Calculations on Hf₂Ti₃Co₈Sn₃ (Pm3̄m) with r²SCAN yield a computed band gap of 0.00 eV.
Calculations on K2TiO2S (Cmcm) with r2SCAN+rVV10 yield a B0 of 44 GPa.
Calculations on MgFeIn4O8 (P2221) with r2SCAN+U yield a mass density of 6.25 g/cm^3, an E_hull (compound itself excluded from the hull) of 34 meV/atom and a density of states at the Fermi energy of 0.04 per eV per atom.
Calculations on Ni₆CrO₈ (Fm3̄m) with r2SCAN+U yield a B0 of 182 GPa.
With r²SCAN, we obtain for Ca₄P₂Se (Pnma) a computed band gap of 1.77 eV.
With r2SCAN+DMFT at 600 K with a fixed double counting, paramagnetic, we obtain for CoBe₂Si (I4̄m2) (double counting: fixed, bands: r2scan, kelvin: 600) a computed paramagnetic-phase band gap from dynamical mean-field theory of 0.0 eV, a DMFT mass renormalization of 1.15, a DMFT electronic specific heat coefficient per formula unit of 2.7 mJ/(mol K²), a largest screened local moment along one axis from paramagnetic DMFT of 0.02 μB and a maximum DMFT instantaneous local moment √⟨m_z²⟩ of 1.23 μB.
With r2SCAN+rVV10, we obtain for Cu₄WSe₅ (P2/c) a volume of 21.0 Å³ per atom.
With r2SCAN+DMFT at 600 K with J = 0.1 eV, paramagnetic, we obtain for cubic perovskite BaMoO3 (Pm-3m) (j: 0.1, double counting: following, bands: r2scan, kelvin: 600) a computed paramagnetic-phase band gap from dynamical mean-field theory of 0.0 eV, a DMFT mass renormalization of 1.33, a DMFT electronic specific heat coefficient per formula unit of 7.0 mJ/(mol K²), a largest screened local moment along one axis from paramagnetic DMFT of 0.24 μB and a maximum DMFT instantaneous local moment √⟨m_z²⟩ of 1.57 μB.
Calculations on CsVF3 (R-3m) with r2SCAN+U yield a net spin moment of 0.00 μB per atom.
Calculations on Ru₃Rh (P6₃/mmc) with r²SCAN yield a net spin moment of 0.00 μB per atom.
With r²SCAN, we obtain for CaNF (P1̄) a maximum atomic magnetic moment μ_max of 0.29 μB and a μ_0M_s of 0.00 T.
Calculations on Sc3ZrN (C2/m) with r²SCAN yield a volume of 19.1 Å³ per atom.
With PBEsol, we obtain for Mn₂FeAl₃ (P3̄m1) an enthalpy of formation of -0.23 eV per atom.
With r²SCAN, we obtain for Mn₂CrTeS₂ (Ibam) an enthalpy of formation of -0.80 eV per atom.
Calculations on RuSi3 (P-1) with r²SCAN yield a volume of 15.3 Å³ per atom.
Calculations on Mn2FeGa7N10 (P-4m2) with r²SCAN yield a mass density of 5.84 g/cm^3, an E_hull (compound itself excluded from the hull) of 49 meV/atom, a cohesive energy (E_coh) of 4.49 eV per atom and a density of states at the Fermi energy of 0.10 per eV per atom.